First-principles data

formula  space group  theory  atomic volume [Å³ per atom]
In₈Ni₇Pr₄  Cmmm, no. 65  DFT (r2SCAN)  20.2
OsScO₄  P2₁/c, no. 14  DFT (r2SCAN)  11.4